scalar-relativistic r²SCAN run on an isolated pair of neutral Mg and Cr atoms, lowest electronic state found, spin-unrestricted finished: expectation value of S² (1 Å apart) = 6.01, expectation value of S² (1.1 Å apart) = 6.03, expectation value of S² (1.2 Å apart) = 2.35, expectation value of S² (1.3 Å apart) = 6.36, expectation value of S² (1.4 Å apart) = 6.45, expectation value of S² (1.5 Å apart) = 6.54
scalar-relativistic r²SCAN run on single gas-phase pair of neutral Ar and Lu atoms, most stable electronic state found within the spin-unrestricted approach finished: expectation value of S² (0.3 Å apart) = 0.75, expectation value of S² (0.35 Å apart) = 0.76, expectation value of S² (0.4 Å apart) = 0.75, expectation value of S² (0.45 Å apart) = 0.75, expectation value of S² (0.5 Å apart) = 0.75, expectation value of S² (0.6 Å apart) = 0.75
scalar-relativistic r²SCAN run on an isolated pair of neutral Xe and Ta atoms, lowest electronic state found, spin-unrestricted finished: expectation value of S² (1.5 Å apart) = 3.77, expectation value of S² (1.6 Å apart) = 3.77, expectation value of S² (1.8 Å apart) = 8.76, expectation value of S² (2 Å apart) = 8.76, expectation value of S² (2.2 Å apart) = 8.76, expectation value of S² (2.4 Å apart) = 8.76
scalar-relativistic r²SCAN run on single gas-phase pair of neutral Sc and Tc atoms, most stable electronic state found within the spin-unrestricted approach finished: expectation value of S² (2 Å apart) = 2.33
scalar-relativistic r²SCAN run on single gas-phase pair of neutral Ne and Sr atoms, most stable electronic state found within the spin-unrestricted approach finished: expectation value of S² (3 Å apart) = 0.00, expectation value of S² (3.25 Å apart) = 0.00, expectation value of S² (3.5 Å apart) = 0.00
scalar-relativistic r²SCAN run on single gas-phase pair of neutral Cl and Se atoms, most stable electronic state found within the spin-unrestricted approach finished: expectation value of S² (1.8 Å apart) = 0.75, expectation value of S² (2 Å apart) = 0.75
scalar-relativistic r²SCAN run on isolated neutral Ru–Ru diatomic system, most stable electronic state found within the spin-unrestricted approach finished: expectation value of S² (0.7 Å apart) = 12, expectation value of S² (0.8 Å apart) = 6.03, expectation value of S² (0.9 Å apart) = 6.03, expectation value of S² (1 Å apart) = 6.03, expectation value of S² (1.1 Å apart) = 2.01, expectation value of S² (1.2 Å apart) = 2.01
scalar-relativistic r²SCAN run on single gas-phase pair of neutral K and Au atoms, most stable electronic state found within the spin-unrestricted approach finished: expectation value of S² (0.7 Å apart) = 0.00, expectation value of S² (0.8 Å apart) = 0.00, expectation value of S² (0.9 Å apart) = 0.00, expectation value of S² (1 Å apart) = 0.00, expectation value of S² (1.1 Å apart) = 0.00, expectation value of S² (1.2 Å apart) = 0.00
scalar-relativistic r²SCAN run on single gas-phase pair of neutral Cd and Lu atoms, most stable electronic state found within the spin-unrestricted approach finished: expectation value of S² (0.4 Å apart) = 3.76, expectation value of S² (0.45 Å apart) = 8.76, expectation value of S² (0.5 Å apart) = 8.76, expectation value of S² (0.6 Å apart) = 8.75, expectation value of S² (0.7 Å apart) = 3.87, expectation value of S² (0.8 Å apart) = 3.77
scalar-relativistic r²SCAN run on single gas-phase pair of neutral Zr and Pt atoms, most stable electronic state found within the spin-unrestricted approach finished: expectation value of S² (0.35 Å apart) = 1.00, expectation value of S² (0.4 Å apart) = 2.01, expectation value of S² (0.45 Å apart) = 6.01, expectation value of S² (0.5 Å apart) = 6.01, expectation value of S² (0.6 Å apart) = 6.01, expectation value of S² (0.7 Å apart) = 2.33
scalar-relativistic r²SCAN run on single gas-phase pair of neutral Ne and Ta atoms, most stable electronic state found within the spin-unrestricted approach finished: expectation value of S² (0.6 Å apart) = 0.75, expectation value of S² (0.7 Å apart) = 0.75, expectation value of S² (0.8 Å apart) = 0.75, expectation value of S² (0.9 Å apart) = 0.77, expectation value of S² (1 Å apart) = 0.76, expectation value of S² (1.1 Å apart) = 0.76
scalar-relativistic r²SCAN run on single gas-phase pair of neutral As and Bi atoms, most stable electronic state found within the spin-unrestricted approach finished: expectation value of S² (0.35 Å apart) = 0.00, expectation value of S² (0.4 Å apart) = 2.00, expectation value of S² (0.45 Å apart) = 6.01, expectation value of S² (0.5 Å apart) = 2.39, expectation value of S² (0.6 Å apart) = 2.01, expectation value of S² (0.7 Å apart) = 0.00
scalar-relativistic r²SCAN run on an isolated pair of neutral Ge and Ir atoms, lowest electronic state found, spin-unrestricted finished: expectation value of S² (0.35 Å apart) = 3.75, expectation value of S² (0.4 Å apart) = 3.75, expectation value of S² (0.45 Å apart) = 3.75, expectation value of S² (0.5 Å apart) = 0.76, expectation value of S² (0.6 Å apart) = 0.76, expectation value of S² (0.7 Å apart) = 0.76
scalar-relativistic r²SCAN run on single gas-phase pair of neutral Ga and In atoms, most stable electronic state found within the spin-unrestricted approach finished: expectation value of S² (0.3 Å apart) = 2.01, expectation value of S² (0.35 Å apart) = 1.00, expectation value of S² (0.4 Å apart) = 0.00, expectation value of S² (0.45 Å apart) = 0.00, expectation value of S² (0.5 Å apart) = 0.00, expectation value of S² (0.6 Å apart) = 0.00
scalar-relativistic r²SCAN run on an isolated pair of neutral Sn and Hf atoms, lowest electronic state found, spin-unrestricted finished: expectation value of S² (0.9 Å apart) = 2.04, expectation value of S² (1 Å apart) = 2.01, expectation value of S² (1.1 Å apart) = 2.01, expectation value of S² (1.2 Å apart) = 2.02, expectation value of S² (1.3 Å apart) = 2.02, expectation value of S² (1.4 Å apart) = 2.02
scalar-relativistic r²SCAN run on single gas-phase pair of neutral Sn and Tl atoms, most stable electronic state found within the spin-unrestricted approach finished: expectation value of S² (0.4 Å apart) = 0.77, expectation value of S² (0.45 Å apart) = 0.76, expectation value of S² (0.5 Å apart) = 0.75, expectation value of S² (0.6 Å apart) = 1.77, expectation value of S² (0.7 Å apart) = 0.76, expectation value of S² (0.8 Å apart) = 0.75
scalar-relativistic r²SCAN run on an isolated pair of neutral Zn and I atoms, lowest electronic state found, spin-unrestricted finished: expectation value of S² (0.7 Å apart) = 0.76, expectation value of S² (0.8 Å apart) = 0.75, expectation value of S² (0.9 Å apart) = 0.75, expectation value of S² (1 Å apart) = 0.75, expectation value of S² (1.1 Å apart) = 0.75, expectation value of S² (1.2 Å apart) = 0.75
scalar-relativistic r²SCAN run on an isolated pair of neutral Al and Sb atoms, lowest electronic state found, spin-unrestricted (remark: the basis may hold a barely bound electron too tightly) finished: expectation value of S² (0.4 Å apart) = 2.01
scalar-relativistic r²SCAN run on single gas-phase pair of neutral K and Pt atoms, most stable electronic state found within the spin-unrestricted approach finished: expectation value of S² (1.3 Å apart) = 0.76, expectation value of S² (1.4 Å apart) = 0.76, expectation value of S² (1.5 Å apart) = 0.76, expectation value of S² (1.6 Å apart) = 0.76, expectation value of S² (1.8 Å apart) = 0.76, expectation value of S² (2 Å apart) = 0.76
scalar-relativistic r²SCAN run on an isolated pair of neutral P and Sr atoms, lowest electronic state found, spin-unrestricted finished: expectation value of S² (1.8 Å apart) = 0.76, expectation value of S² (2 Å apart) = 0.76, expectation value of S² (2.2 Å apart) = 0.76, expectation value of S² (2.4 Å apart) = 0.87
scalar-relativistic r²SCAN run on single gas-phase pair of neutral In and Pt atoms, most stable electronic state found within the spin-unrestricted approach finished: expectation value of S² (1.5 Å apart) = 0.76, expectation value of S² (1.6 Å apart) = 0.76, expectation value of S² (1.8 Å apart) = 0.76, expectation value of S² (2 Å apart) = 0.76, expectation value of S² (2.2 Å apart) = 0.76
scalar-relativistic r²SCAN run on single gas-phase pair of neutral F and Sn atoms, most stable electronic state found within the spin-unrestricted approach finished: expectation value of S² (0.2 Å apart) = 0.76, expectation value of S² (0.25 Å apart) = 0.76, expectation value of S² (0.3 Å apart) = 0.76, expectation value of S² (0.35 Å apart) = 0.76, expectation value of S² (0.4 Å apart) = 3.76, expectation value of S² (0.45 Å apart) = 3.76
scalar-relativistic r²SCAN run on an isolated pair of neutral Hf and W atoms, lowest electronic state found, spin-unrestricted finished: expectation value of S² (0.9 Å apart) = 0.00, expectation value of S² (1 Å apart) = 0.00, expectation value of S² (1.1 Å apart) = 0.00, expectation value of S² (1.2 Å apart) = 0.00, expectation value of S² (1.3 Å apart) = 0.00, expectation value of S² (1.4 Å apart) = 0.00
scalar-relativistic r²SCAN run on isolated neutral Se–Se diatomic system, most stable electronic state found within the spin-unrestricted approach finished: expectation value of S² (1.2 Å apart) = 2.01, expectation value of S² (1.3 Å apart) = 2.01, expectation value of S² (1.4 Å apart) = 2.01, expectation value of S² (1.5 Å apart) = 2.01, expectation value of S² (1.6 Å apart) = 2.01, expectation value of S² (1.8 Å apart) = 2.01